Simulation summary

N incorporated on the O sublattice in Ag2Zn(CO3)2 in R-3 was studied in the study of a defect (r²SCAN+rVV10, against HSE06's band edges), where its defect formation energy for a midgap Fermi level, minimized over the allowed atomic chemical potentials equals 3.43 eV.
Within the study of a defect (r²SCAN, against HSE06's band edges), La incorporated on the Ti sublattice in In2TiO5 in Pnma is found to have a defect formation energy for a midgap Fermi level, minimized over the allowed atomic chemical potentials of 4.78 eV.
Within the study of a defect (r²SCAN, against HSE06's band edges), Rh incorporated on the Sr sublattice in SrCaU2O8 in R-3m is found to have a defect formation energy for a midgap Fermi level, minimized over the allowed atomic chemical potentials of 1.12 eV.
Within the study of a defect (r²SCAN+rVV10, against HSE06's band edges), Pt incorporated on the Sb sublattice in BiSb7Te12 in C2/m is found to have a defect formation energy for a midgap Fermi level, minimized over the allowed atomic chemical potentials of 1.20 eV.
The Mg interstitial in Cu2HgSiTeS3 in Cm was studied in the study of a defect (r²SCAN, against HSE06's band edges), where its defect formation energy for a midgap Fermi level, minimized over the allowed atomic chemical potentials equals 2.00 eV and its interstitial E_f at E_F = E_g/2 (elemental chemical potential) equals -0.51 eV.
Within the study of a defect (r²SCAN, against HSE06's band edges, with one trapped carrier's self-interaction removed), Zn incorporated on the In sublattice in cubic In2O3 is found to have a defect formation energy for a midgap Fermi level, minimized over the allowed atomic chemical potentials of 1.90 eV.
Cd incorporated on the Ga sublattice in GaTaO4 in Pnc2 was studied in the study of a defect (r²SCAN, against HSE06's band edges, with one trapped carrier's self-interaction removed), where its defect formation energy for a midgap Fermi level, minimized over the allowed atomic chemical potentials equals 1.05 eV.
Within the study of a defect (r²SCAN, against HSE06's band edges, with one trapped carrier's self-interaction removed), Ga on Ge's site in SnGe3O8 in Immm is found to have a defect formation energy for a midgap Fermi level, minimized over the allowed atomic chemical potentials of 0.85 eV.
Interstitial H in half-Heusler ScPtSb in F-43m was studied in the study of a defect (r²SCAN+rVV10, against HSE06's band edges), where its defect formation energy for a midgap Fermi level, minimized over the allowed atomic chemical potentials equals 1.66 eV.
Within the study of a defect (r²SCAN, against HSE06's band edges), Mn incorporated on the Si sublattice in alpha-Si3N4 is found to have a defect formation energy for a midgap Fermi level, minimized over the allowed atomic chemical potentials of 1.84 eV.
Within the study of a defect (r²SCAN, against HSE06's band edges), interstitial F in LuTa3O9 in P21/m is found to have a defect formation energy for a midgap Fermi level, minimized over the allowed atomic chemical potentials of 1.72 eV and an interstitial E_f at E_F = E_g/2 (elemental chemical potential) of -1.24 eV.
Within the study of a defect (r²SCAN+rVV10, against HSE06's band edges), the N interstitial in BaBi2O4 in C2/m is found to have a defect formation energy for a midgap Fermi level, minimized over the allowed atomic chemical potentials of 3.84 eV and an interstitial E_f at E_F = E_g/2 (elemental chemical potential) of 2.81 eV.